Crystal; System; Method; Remark; Initial-state chemical shift of the Zn 1s binding energy from its mean in the defect-free film [eV]; Change in the atom's initial-state Zn 1s binding energy on introducing the defect [eV]
InGaZnO4 in the amorphous phase; "Zn atom (bonded to 4 O; 2.81 Å from the defect) at interstitial H (charge -1; as a hydroxyl; nearest metals Zn at 2.3 Å, In at 2.4 Å, Zn at 2.4 Å, Zn at 2.5 Å and Zn at 2.8 Å)"; r²SCAN; "not checked against measurements; a learned potential made the glass; it may ionize in a larger cell; metals trap two of the electrons, and in HSE06 such forms are almost never as stable as charge +1; includes a lasting rearrangement of the glass; without the cell's charged background, about 0.2 eV higher per unit of positive charge; with the core hole its sign may differ"; 0.37; 0.17